Simulation summary

We ran r2SCAN+rVV10 on Pt-site Ga (Ga$_\text{Pt}$) (next to 5 Se and 1 Te) in monoclinic Ti$_{2}$Pt$_{2}$Se$_{7}$Te (space group Pm, #6) (substitution level 1/4) and found that its substitution energy is 0.2 eV.
We ran MACE-MPA-0 (machine-learned potential) on O substituting for C in SrHfB2C2 (space group P-3m1) (1 in 8) and found that its substitution energy is -0.8 eV.
We ran optB88-vdW on B-site Ge (Ge$_\text{B}$) in trigonal In$_{2}$BNP$_{2}$ (space group P3m1, #156) (substitution level 1/4) (remark: doubtful: it includes the strain energy of another functional's geometry) and found that its substitution energy is 0.2 eV.
When Sb substituting for Se (next to 1 Cd and 3 Hg) in Cd2HgSSe2 (space group P3m1) (1 in 8) is calculated with GAM, the substitution energy is 1.3 eV.
When Co-site Ru (Ru$_\text{Co}$) in tetragonal Mn$_{6}$FeCo (space group P4/mmm, #123) (substitution level 1/4) is calculated with PBEsol (remark: doubtful), the substitution energy is 0.5 eV.
When Ta-site Sb (Sb$_\text{Ta}$) in a sheet of tantalum diselenide (TaSe$_{2}$) (substitution level 1/12) is calculated with PBEsol, the substitution energy is 2.8 eV.
We ran SG4 on Ag-site Li (Li$_\text{Ag}$) (14-fold site) in tetragonal La$_{4}$PdAg$_{3}$ (space group P4/mmm, #123) (substitution level 1/12) (remark: doubtful: it includes the strain energy of another functional's geometry) and found that its substitution energy is 0.6 eV.
When Ti-site Ag (Ag$_\text{Ti}$) in L12 titanium trialuminide (substitution level 1/8) is calculated with LDA (remark: doubtful: it includes the strain energy of another functional's geometry), the substitution energy is 2.0 eV.
We ran r²SCAN on Pt-site Cu (Cu$_\text{Pt}$) in monoclinic WPt$_{4}$ (space group C2/m, #12) (substitution level 1/24) and found that its substitution energy is 0.0 eV.
We ran r²SCAN on Ag-site vanadium in orthorhombic silver(III) oxide (Ag$_{2}$O$_{3}$) (space group Fdd2, #43) (substitution level 1/12) and found that its substitution energy is -7.4 eV.
When Al-site Sn (Sn$_\text{Al}$) in trigonal Ga$_{2}$AlSb$_{3}$ (space group P31m, #157) (substitution level 1/6) is calculated with N12 (remark: doubtful), the substitution energy is 0.4 eV.
We ran r²SCAN on Nb-site Fe (Fe$_\text{Nb}$) in 211 MAX phase Nb$_{2}$AlC (substitution level 1/16) and found that its substitution energy is 2.1 eV.
When Si-site Sb (Sb$_\text{Si}$) in cubic tribarium silicate (Ba$_{3}$SiO$_{5}$) (space group P$\bar{4}$3m, #215) (substitution level 1/4) is calculated with HSE06, the substitution energy is 7.2 eV.
We ran r²SCAN on Se-site Bi (Bi$_\text{Se}$) (next to 1 Cu and 2 Sc) in monoclinic BaScCuSe$_{3}$ (space group P2$_{1}$/m, #11) (substitution level 1/12) and found that its substitution energy is 3.5 eV.
We ran MS-PBEl on P-site Si (Si$_\text{P}$) (next to 1 Al and 3 Ga) in rhombohedral Ga$_{2}$Al$_{3}$N$_{3}$P$_{2}$ (space group R3m, #160) (substitution level 1/8) (remark: doubtful: it includes the strain energy of another functional's geometry) and found that its substitution energy is 1.7 eV.
When Co substituting for Ti (7-fold site) in Ti5Te4 (space group I4/m) (1 in 15) is calculated with r²SCAN, the substitution energy is 1.6 eV.
When In substituting for Bi in Ag4SnBi (space group F-43m) (1 in 4) is calculated with PBEsol, the substitution energy is -0.1 eV.
When Si-site Pd (Pd$_\text{Si}$) in tetragonal zirconium silicate (ZrSiO$_{4}$) (space group I4$_{1}$/amd, #141) (substitution level 1/6) is calculated with r²SCAN (remark: doubtful: two programs disagree under PBEsol), the substitution energy is 11.2 eV.
When Al substituting for Mg (site 1 of 3) in Mg3Ga2SnO8 (space group Cm) (1 in 6) is calculated with r2SCAN+D3(BJ), the substitution energy is 0.0 eV.
We ran r²SCAN on Sn-site Hf (Hf$_\text{Sn}$) in tetragonal MgCu$_{2}$SnTe$_{4}$ (space group I$\bar{4}$2m, #121) (substitution level 1/4) and found that its substitution energy is -1.1 eV.
We ran r²SCAN on Al-site Zn (Zn$_\text{Al}$) (site 2 of 5) in tetragonal RuPtNi$_{3}$Al$_{5}$ (space group P4mm, #99) (substitution level 1/20) and found that its substitution energy is 0.8 eV.
When Zn-site Sn (Sn$_\text{Zn}$) in tetragonal Y$_{4}$Ag$_{3}$Zn (space group P4/mmm, #123) (substitution level 1/4) is calculated with r²SCAN (remark: doubtful), the substitution energy is -0.7 eV.
When Sn substituting for In (next to 4 As) in In5AlP4As2 (space group P-4m2) (1 in 20) is calculated with PBEsol, the substitution energy is 0.9 eV.
We ran PBEsol on O-site F (F$_\text{O}$) (next to 3 Co and 1 Cu) in monoclinic Cu$_{2}$CoCrO$_{4}$ (space group C2/m, #12) (substitution level 1/16) and found that its substitution energy is 0.9 eV.